Simulation summary

| compound | symmetry | system | functional | remark | result |
|---|---|---|---|---|---|
| Zn7Si9Sb16 | P-4 | - | r2SCAN | - | magnetic moment 0.00 Bohr magnetons per atom |
| Gd4Sb3 | I-43d | (211) surface | r2SCAN+rVV10 | - | surface energy per unit area 1.16 J/m2 |
| NiAlSi | F-43m | - | r2SCAN | - | magnetic moment 0.00 Bohr magnetons per atom |
| Nb48Si15As | P1 | (1 -1 0) face | r2SCAN | - | surface energy per unit area 2.16 J/m2 |
| Ca2RhZn | P21/m | - | r2SCAN | - | magnetic moment 0.00 Bohr magnetons per atom |
| Al2SeS2 | I41md | - | HSE06 | - | calculated minimum vertical gap between the valence and conduction bands 4.00 eV; calculated fundamental gap including spin–orbit effects 3.81 eV |
| Y3SbO6 | R3 | - | r2SCAN | - | magnetic moment 0.00 Bohr magnetons per atom |
| Hg8Zn3CoTe12 | P1 | (10-1) surface | r2SCAN+rVV10 | may be polar | surface energy per unit area 0.40 J/m2 |
| CuCdIn | Fmmm | - | r2SCAN | - | B0 75 GPa |
| Mg6CdZnO8 | P4/mmm | - | r2SCAN | - | ρ 4.69 g/cm³; formation energy ΔEcp relative to the most competing phases 79 meV atom⁻¹; atomisation energy per atom 4.73 eV/atom |
| HgZn3O4 | Pmn21 | C interstitial | r2SCAN | - | Eb of one added C atom -2.51 eV; volume change on inserting one C atom 14.9 Å³; change in total cell magnetisation on addition of one carbon atom 0.00 Bohr magnetons |
| CrFe4 | Fmmm | (1 1 7) face | r2SCAN | - | surface energy per unit area 2.68 J/m2 |